Calculated properties

Nd3Co3Ga in Cmcm | DFT-r2SCAN | mean Bader charge (Nd) 1.16 e | mean Bader charge (Co) -0.92 e | mean Bader charge (Ga) -0.70 e
Ag5Sr5Zn2 in C2/m | DFT-r2SCAN | theoretical band gap 0.0 eV
uranyl metavanadate (UV2O8) in Pnma | DFT-r2SCAN | theoretical least direct gap with spin-orbit coupling 2.33 eV
Rb2TaTe3 in P-1 | r²SCAN+rVV10 | electron mass (at 19° from [1−1−1]) 1.7 m_e | electron mass (at 11° from [11−1]) 2.2 m_e | electron mass (at 24° from [101]) 8.0 m_e
C10H14B2Cl4N2O4Pt in P-1 | r²SCAN+rVV10 | mean Bader basin volume (N) 13.4 Å³ | mean Bader basin volume (H) 4.2 Å³ | mean Bader basin volume (Pt) 21.3 Å³ | mean Bader basin volume (B) 2.0 Å³ | mean Bader basin volume (C) 10.9 Å³ | mean Bader basin volume (O) 19.1 Å³
MnSeO4 in Pnma | r²SCAN+U | electrons per atom (filled shells, Mn 3d) 5.1 | band centre from the valence band top (filled shells, Mn 3d) -2.21 eV | electrons per atom (filled shells, Se 4p) 1.4 | band centre from the valence band top (filled shells, Se 4p) -6.76 eV | electrons per atom (filled shells, O 2p) 5.0 | band centre from the valence band top (filled shells, O 2p) -3.71 eV
CdK2Pb in Cmcm | DFT-r2SCAN | distance to the next valence band 0.40 eV
As2Ni2O8Sr in R-3 | r²SCAN+U shifted to the HSE06 gap | refractive index at 589 nm (across c) 1.88 | refractive index at 589 nm (along c) 1.86